Compound & Symmetry & Case & Functional & Surface energy γ [J m⁻²] \\
\hline
L12 Al$_{3}$Lu(111) slab & - & top layer Al3Lu, then Al3Lu & r²SCAN & 1.38 \\
O$_{3}$SrTe(001) slab & P2$_{1}$/c & top layer O, then Sr & r²SCAN & 0.47 \\
YNiGaGe$_{2}$ (yttrium nickel gallium germanide) & Cmmm & (010) facet, top layer GaGe, then Ni & r²SCAN & 1.28 \\
BaHfS3 & Pnma & (001) surface, ending in 2 S over S & r²SCAN & 0.66 \\
BaAlGeF & P4/nmm & (100) surface, ending in BaAlGeF over BaAlGeF & r²SCAN & 0.70 \\
Li$_{4}$UO$_{5}$ (lithium uranium oxide) & I4/m & (110) facet, top layer Li, then O & r²SCAN & 0.59 \\
full-Heusler LuNi$_{2}$Sn(100) slab & - & top layer half a plane of Ni, then LuSn & r²SCAN & 1.66 \\
ScGeSe & P4/nmm & (102) surface, ending in Sc over Ge & r²SCAN & 0.54 \\
HfFe2Si2 & Pbcm & (011) surface, ending in Hf over Si & r²SCAN & 1.85 \\
BaSe$_{3}$Te(001) slab & Pnma & top layer Se, then Ba & r²SCAN+rVV10 & 0.41 \\
rock-salt HgTe & Fm-3m & (110) surface, ending in HgTe over HgTe & r²SCAN+rVV10 & 0.55 \\
Sr$_{3}$Sn$_{2}$O$_{7}$ (strontium tin oxide) & Cmcm & (111) facet, top layer half a plane of Sr, then O & r²SCAN & 1.17 \\
Sc$_{5}$Sn$_{3}$Si (scandium tin silicide) & P6$_{3}$/mcm & (10$\bar{1}$1) facet, top layer half a plane of Sc$_{2}$Si, then Sn & r²SCAN & 1.25 \\
Sr$_{2}$Bi$_{2}$O$_{5}$ (strontium bismuth oxide) & Pnma & (100) facet, top layer O, then Bi & r²SCAN & 0.18 \\
Sr2CuAgAs2 & P-6m2 & (11-24) surface, ending in Sr2CuAgAs2 over Sr2CuAgAs2 & r²SCAN & 0.76 \\
Gd2Au2Sn & P4/mbm & (201) surface, ending in Au over Gd & r²SCAN & 0.97 \\